amorphous GaZnO_x (Ga/Zn = 2/1), O atom (bonded to 2 Ga and 1 Zn; 3.27 Å from the defect) at an O vacancy (charge 0; the missing O was bonded to 2 Ga and 1 Zn; nearest metals Ga at 1.6 Å, Zn at 1.8 Å, Ga at 2.3 Å, Ga at 2.5 Å and Zn at 3.4 Å)
functional: r2SCAN meta-GGA
remark: such values missed their lab check; a learned potential made the glass
quadrupole coupling C_Q of ¹⁷O: 4.73 MHz
field-gradient asymmetry η: 0.74